crystal, symmetry, system, functional, remark, theoretical largest energy gap near the Fermi level [eV], theoretical energy of the lowest unoccupied state relative to the highest occupied state [eV], observed
WSSe, -, sheet, DFT (PBE), -, 1.680, 1.680, -
monoclinic ordered Mg0.5Zn0.5O, Cm, under +3% of biaxial strain in the (11-20) plane, HSE06@PBE, -, 3.325, 3.325, "Mg0.5Zn0.5O (alloy): band gap 4.5 eV (film, metastable solid solution)"
SnGe2O6, C2/c, "V substituting for Sn, 1 in 4", DFT (r2SCAN), -, 1.884, 0.875, -
cotunnite-type CaH2, Pnma, "neutral H vacancy (11-fold site), 24-atom cell", DFT (PBEsol), doubtful, 1.751, 0.570, -
orthorhombic CsAg2I3, Cmcm, "neutral cesium interstitial, 24-atom cell", DFT (r2SCAN), -, 2.707, 0.000, -
α-quartz SiO2, P3121, "Al substituting for Si, 1 in 9", DFT (PBE), -, 5.374, 0.000, "undoped SiO2 (quartz, P3121): band gap 9.0 eV (approximate)"
monoclinic Mg2GaAl3O8, Cm, "neutral vacant oxygen site (site 1 of 8), 28-atom cell", DFT (PBE), -, 1.628, 1.365, -
trigonal BeZn2S3, P3m1, "indium incorporated on the zinc sublattice (site 2 of 2), 5.56% In", DFT (r2SCAN), -, 2.640, 0.000, -
Na2PtC2, P-3m1, -, PBE0, -, 1.694, 1.694, -
beta-trisilicon tetranitride, -, "neutral vacant silicon site, 28-atom cell", DFT (PBEsol), "doubtful: the moment doesn't fit the electron count, so bands are partly filled on this k-mesh", 3.436, 0.000, undoped Si3N4 (amorphous): band gap 5.0 eV (approximate value)
triclinic Ga4Al3As7, P1, "tellurium incorporated on the arsenic sublattice (site 6 of 7), 1 in 14", SCAN, -, 1.396, 0.000, -
Y2Sc2Al3N7, R-3m, "O substituting for N (next to 6 Al), 14.3% O", DFT (r2SCAN), -, 0.723, 0.000, -